First-principles data

With r²SCAN, we obtain for olivine lithium manganese arsenate a highest spin magnetic moment among all atomic sites of 4.570 μ_B.
Calculations on Na2SnCr3O8 (P63mc, hexagonal) with PBE+U yield a highest spin magnetic moment among all atomic sites of 2.810 μ_B.
With HSE06, we obtain for La2NiS4 (I4/mmm, tetragonal) (uniaxial strain ε = -3% along [001]) a highest spin magnetic moment among all atomic sites of 0.702 μ_B.
Calculations on Co3BiO8 (R-3m, rhombohedral) with PBE yield a highest spin magnetic moment among all atomic sites of 0.492 μ_B.
With PBE, we obtain for YNiSnSb (I-42d, tetragonal) a highest spin magnetic moment among all atomic sites of 0.000 μ_B.
With HSE06, we obtain for CsCuI3 (P63/mmc, hexagonal) (with the lattice vectors of CsMnI3) a highest spin magnetic moment among all atomic sites of 0.264 μ_B.
With PBE+U, we obtain for Co3As4O6F6 (I-43m, cubic) a highest spin magnetic moment among all atomic sites of 2.770 μ_B.
With PBE+D2, we obtain for an isolated sheet of TiCrCl6 a highest spin magnetic moment among all atomic sites of 2.774 μ_B.
With PBE, we obtain for LuNi4As2 (P42/mnm, tetragonal) a highest spin magnetic moment among all atomic sites of 0.000 μ_B.
Calculations on Ca2Cr2GeO7 (P-421m, tetragonal) with PBE+U yield a highest spin magnetic moment among all atomic sites of 2.830 μ_B.
Calculations on CsFe2In9 (Cmmm) with PBE yield a highest spin magnetic moment among all atomic sites of 1.740 μ_B.
With PBE+U, we obtain for Sr3Ni2O5 (Cm, monoclinic) a highest spin magnetic moment among all atomic sites of 1.760 μ_B.